First-principles data

double perovskite LiLa2TaO6, at 12 GPa by DFT-PBEsol -> V/N 11.5 A^3/atom
TiMo3Se6Te2 in Imm2, at 2 GPa by TASK -> density of states N(E) averaged over approximately E_F ± 0.4 eV 0.389 states/eV per atom
Co5Ni2Si2Ge2 in P3m1, -1% uniaxial strain along [11-20] by DFT-PBEsol -> lattice constant a 3.859 Å, lattice constant c 9.727 Å, mass per unit volume 8.191 g/cc, average nearest-neighbor distance 2.307 Å, minimum first-shell distance around Si 2.228 Å, d_max from Si to its first coordination shell 2.660 Å
Ag2InSeS2 in Cc, +3% biaxial strain in the (001) plane by MACE-MPA-0 (machine-learned potential) -> strain energy 9.383 meV atom⁻¹, average of the two in-plane principal stresses (tension taken as positive) 1.943 GPa
AlInB8P6Sb4 in Pm, -2% uniaxial strain along [010] by M06-SX -> theoretical minimum direct band gap 0.658 eV
C18H8N4O2 in C2/m by vdW-DF3-opt2 -> harmonic average of the effective mass of holes over crystal directions 1.814 m_0
VMo3B4 in Cmc2_1, Cmc21 order with 50% unlike pairs by PET-OMAD-S (machine-learned potential) -> shear modulus (VRH average) 164.6 GPa, aggregate Young's modulus Y (VRH) 413.0 GPa, ω_max(Γ) of the simulation cell 706.9 cm-1, energy relative to the Pm ordering 3.062 meV atom⁻¹, ν (Hill average) 0.254, polycrystalline longitudinal elastic wave velocity v_l 7.891 km s⁻¹
Mg3CdIr4Rh4Al4 in P-43m by SCAN (remark: doubtful: it includes the strain energy of another functional's geometry) -> formation energy -0.81 eV per atom